| Crystal | Case | Functional | Remark | Result |
|---|---|---|---|---|
| a-Si3N4 surface model with 4.3 NH2 sites and 4.3 NH sites per nm² | etch step (*N)SiF3 + HF(g) + H2O(g) → *NH + H2O(g) + SiF4(g) (HF breaking the last Si-N back bond, with H2O as the proton's relay; once the site has reacted with 2 HF; the site also has a dative bond to *NH2), at the Si that starts bonded to F at 1.61, F at 1.61, F at 1.63, N at 1.72 and N at 2.15 Å, whose 1.72 Å bond breaks, 1.16 nm² cell | RPBE//r²SCAN+rVV10 | r2SCAN+rVV10 missed its lab check on barriers; a higher saddle may lie on the way; its edge-sharing tetrahedra may be unusually reactive; one patch of a glass that a learned potential made; one site of one small amorphous model; the surface is metastable, as it has a lower form | activation energy from the adsorbed state 1.60 eV; transition-state energy relative to the separated reactants 1.06 eV; reverse activation barrier with respect to the adsorbed final state 2.17 eV; overall barrier height (greatest energy of any state above any preceding one, desorption steps included) 1.60 eV |
| otherwise H-covered Si(110) | reaction SiH3Cl(g) → SiH3* + Cl* (dissociative adsorption) at two bonded surface atoms (bare Si and bare Si), 1.25 nm² cell | HSE06-D3(BJ)//r²SCAN+rVV10 with a ωB97M-V cluster correction | r2SCAN+rVV10 missed its lab check on barriers | activation energy from the adsorbed state 0.20 eV; transition-state energy relative to the separated reactants -0.30 eV; activation energy for the back reaction 2.15 eV; energetic span of the reaction path (largest rise from any state to a later one) 0.20 eV |
| amorphous Al2O3 with 7.2 OH/nm² | reaction Si(nBu)(OH)3 → C4H11O3Si* + H* (by O-H scission; Si(nBu)(OH)3 = butyltrihydroxysilane), 1.11 nm² cell | rev-vdW-DF2//r²SCAN+rVV10 | r2SCAN+rVV10 missed its lab check on barriers; crowded by its periodic images; one patch of a glass that a learned potential made; the slab has a lower form | activation barrier from the adsorbed state 0.58 eV; transition-state energy relative to the separated reactants -1.28 eV |
| amorphous Ta2O5 with 4.7 OH per nm² | reaction [C6H5N]H* + Ru(EtCp)2 → [C6H5N]Ru(EtCp)* + EtCpH (Ru(EtCp)2 = bis(ethylcyclopentadienyl)ruthenium) at a full inhibitor layer of aniline (bound by aniline + OH* → C6H6N* + H2O; 3.9 per nm²), less one molecule per cell,, 1.27 nm² cell | rev-vdW-DF2//r²SCAN+rVV10 | not checked against measurements; crowded by its periodic images; one patch of a glass that a learned potential made; the slab has a lower form | activation barrier from the adsorbed state 2.79 eV |
| chlorine-terminated Si(001)-2×1 surface | reaction SiH2(g) + Cl* → SiH2Cl* (insertion in a surface bond) at a surface Ge atom next to Si, 2.36 nm² cell | RPBE//r²SCAN+rVV10 | not checked against measurements; a higher saddle may lie on the way; a lower path may exist | activation energy from the adsorbed state 0.99 eV; activation energy for the back reaction 2.48 eV |
| Si(001)-(2×1), bare except at the reaction site | reaction Cl* + H* → HCl(g) (recombinative desorption) at neighbouring atoms of two dimers in one row (Si-Cl and C-H), 2.36 nm² cell | RPBE//r²SCAN+rVV10 | r2SCAN+rVV10 missed its lab check on barriers; a higher saddle may lie on the way; a state with two lone dangling bonds may have a lower, spin-polarized form; other bonds change too; the surface rearranged as it relaxed | activation energy 2.37 eV; Eb,rev referenced to the adsorbed products 0.06 eV; overall kinetic barrier for reaction and desorption (largest cumulative climb between any state and a later one) 2.37 eV |
| (101) surface of α-cristobalite SiO2 with a single-silanol density of 4.9 nm⁻² | etch step (*NH)(*O)2SiF + CH3F(g) → (*NH)(*O)SiF2 + *OCH3 (CH3F breaking the Si-O back bond; NH in place of one of the site's O neighbours), 1.63 nm² cell | HSE06-D3(BJ)//r²SCAN+rVV10 with a ωB97M-V cluster correction | r2SCAN+rVV10 missed its lab check on barriers | activation energy from the adsorbed state 3.46 eV; transition-state energy relative to the separated reactants 3.05 eV; energy barrier for the reverse reaction 2.00 eV |
| Cu2O(100) model of the Cu native oxide, with 5.6 bridging OH sites per nm² | reaction Hacac → acac* + H* (by O-H scission; Hacac = acetylacetone (enol)), 1.43 nm² cell | r²SCAN+rVV10 | this method missed its lab check on barriers | activation barrier from the adsorbed state 0.66 eV; transition-state energy relative to the separated reactants -0.24 eV |
| F-covered Cu(111) (1.1 F atoms per nm² on the terrace) | etch step *CuF + *F → CuF2(g) (the Cu is an adatom, and takes F from the terrace), 0.88 nm² cell | r²SCAN+rVV10 | not checked against measurements; a higher saddle may lie on the way | activation energy 0.26 eV; reverse barrier height referenced to the adsorbed products 0.58 eV |
| mono-Cl-terminated Ge(100)-(2×1) (one Cl bonded to each dimer atom) | etch step Cl2(g) → Cl (held as an anion, near the surface but with no covalent bond to it) + Cl (on the site's own Ge and its neighbour Ge), with the surface's Ge-Ge parted (the first reaction of Cl2 near the Ge-Ge back bond of (*Ge)2(*GeCl)GeCl), 1.28 nm² cell | HSE06-D3(BJ)//r²SCAN+rVV10 with a ωB97M-V cluster correction | r2SCAN+rVV10 missed its lab check on barriers; another bond may react more easily; the saddle covers only part of the step | activation energy from the adsorbed state 0.80 eV; transition-state energy relative to the separated reactants 0.63 eV; energy barrier for the back reaction 0.25 eV; effective barrier, defined as the largest rise from any state to a later state 0.80 eV |
| Si28B6P4O75 glass (a borophosphosilicate with Si, B and P in the atomic proportions 14:3:2) | reaction P-O + NH3 → P-NH2 + H-O of one molecule with one P-O bond, at one 1.58 Å bond picked as typical, with the attacked P bonded to 4 O, and the leaving O to 1 B and 1 P at an angle of 140° to the bond | r²SCAN on r²SCAN+rVV10 geometries | barely checked against measurements; the glass is a bond-switching model; other bonds change too; probably about 0.2 eV too low, to judge by coupled cluster on molecules; includes the molecule's move from another atom, where it may react more easily | transition-state energy above the molecule's lowest state beside the bond 2.43 eV |
| clean (110) facet of W | reaction MoCl5 → MoCl4* + Cl* at a full inhibitor layer of trimethoxy(propyl)silane (bound by Si(nPr)(OMe)3 → SiC5H13O2* + CH2O* + ½ H2; 2.0 per nm²), less one molecule per cell,, 1.48 nm² cell | rev-vdW-DF2//r²SCAN+rVV10 | not checked against measurements; from a constrained structure, not a true saddle; its electronic state is in doubt; other bonds change too; the reference layer relaxed to a lower form | activation barrier from the adsorbed state 0.51 eV |
| O-Ru(EtCp)* on amorphous TiO2 (4.1 OH nm⁻²) formed from Ru(EtCp)2 and O-H* by EtCpH elimination | reaction Ru(EtCp)* + H2 → RuH(EtCp)* + H* (with that H on an atom that held the fragment), 1.46 nm² cell | HSE06-D3(BJ)//r²SCAN+rVV10 | not checked against measurements; includes a rearrangement of the surface; one patch of a glass that a learned potential made; the adsorbed molecule has a nearly broken bond | activation barrier from the adsorbed state 0.61 eV |
| clean (110) InP | reaction SiH4(g) → SiH3* + H* (dissociative adsorption; SiH3 goes to the P atom and H to the In atom) at two bonded surface atoms (bare In and bare P), 1.47 nm² cell | r²SCAN+rVV10 | this method missed its lab check on barriers | activation energy from the adsorbed state 1.21 eV; transition-state energy relative to the separated reactants 0.85 eV; backward energy barrier 1.59 eV; overall reaction barrier, taken as the largest uphill energy difference from any earlier to any later state 1.21 eV |
| clean (110) facet of Mo | reaction C5H14NSi* + H2 → SiMe3(NMe2) + H* at a full inhibitor layer of (dimethylamino)trimethylsilane (bound by SiMe3(NMe2) → SiC5H14N* + ½ H2; 2.0 per nm²), 1.54 nm² cell | optB88-vdW//r²SCAN+rVV10 | r2SCAN+rVV10 missed its lab check on layers' densities and losses | activation barrier from the adsorbed state 0.17 eV; transition-state energy relative to the separated reactants 0.12 eV; highest barrier measured from an on-path minimum 1.12 eV; energy of the adsorbed products relative to the separated reactants -0.51 eV; reaction energy from the separated reactants to the separated products 0.58 eV; E_des of the gaseous product 1.10 eV |
| AlN(0001) surface (3/4 ML NH2 + 1/4 ML NH3 atop Al) bearing N-MoF5* formed from N-H* and MoF6 with release of HF | reaction MoF5* + H2 → MoHF4* + HF, 1.00 nm² cell | HSE06-D3(BJ)//r²SCAN+rVV10 | not checked against measurements; a lower path may exist; the polar slab has an unscreened field; the precursor's own reaction is doubtful; the reference surface relaxed to a lower form | activation barrier from the adsorbed state 1.38 eV; transition-state energy relative to the separated reactants 1.27 eV |
| H-covered GaN(0001), with one Mg atom in the nearest like top site that isn't bonded to the site | reaction H* + H* → H2(g) (recombinative desorption) at two neighbouring top atoms (Ga-H and Ga-H), H on three top atoms in four, 1.05 nm² cell | r²SCAN+rVV10 | this method missed its lab check on barriers; a higher saddle may lie on the way; other bonds change too; the saddle covers only a later part of the step; the surface rearranged as it relaxed | activation energy 0.87 eV; Eb,rev referenced to the adsorbed products 0.80 eV |
| SnF4(001) | ligand transfer F* + SiCl4 → Cl* + SiFCl3, which hands Cl to a top Sn atom (originally bonded to 6 F), 1.65 nm² cell | r²SCAN+rVV10 | this method missed its lab check on barriers | activation energy from the adsorbed state 1.01 eV; transition-state energy relative to the separated reactants 0.65 eV; reverse barrier height referenced to the adsorbed products 1.91 eV; overall barrier height with desorption, max(Ej − Ei) for state j after state i 1.01 eV |
| amorphous HfO2 with 6.7 OH/nm² | reaction O-H* + MoF6 → O-MoF5* + HF (with that O pulled off the surface), 1.19 nm² cell | optB88-vdW//r²SCAN+rVV10 | r2SCAN+rVV10 missed its lab check on barriers; a higher saddle may lie on the way; a lower path may exist; includes a rearrangement of the surface; one patch of a glass that a learned potential made; other bonds change too | activation barrier from the adsorbed state 0.98 eV |
| bare TiN(100) surface | reaction [C2H6N]* + RuCp2 → C5H5* + [C2H6N]Ru(C5H5) (RuCp2 = bis(cyclopentadienyl)ruthenium) at a full inhibitor layer of bis(dimethylamino)dimethylsilane (bound by SiMe2(NMe2)2 → SiC4H12N* + C2H6N*; 1.1 per nm²), 1.78 nm² cell | optB88-vdW//r²SCAN+rVV10 | not checked against measurements; a structure isn't fully relaxed; from a constrained structure, not a true saddle; its electronic state is in doubt | activation barrier from the adsorbed state 3.60 eV |
| bare WC(0001), ending in W | reaction Hf(NMe2)4 → C8H23HfN4* + H* (by C-H scission; Hf(NMe2)4 = tetrakis(dimethylamido)hafnium), 0.88 nm² cell | r²SCAN+rVV10 | this method missed its lab check on barriers; crowded by its periodic images | activation barrier from the adsorbed state 0.64 eV; transition-state energy relative to the separated reactants -3.35 eV |
| bare GaAs(001)-c(4×4) (β structure) | reaction PH2C(CH3)3(g) → PHC(CH3)3* + H* (dissociative adsorption) at the two atoms of one dimer (bare As and bare As), the dimer is the middle one of its block, 1.28 nm² cell | HSE06-D3(BJ)//r²SCAN+rVV10 | r2SCAN+rVV10 missed its lab check on barriers | activation energy from the adsorbed state 2.06 eV; transition-state energy relative to the separated reactants 1.38 eV; energetic span of the reaction path (largest rise from any state to a later one) 2.06 eV |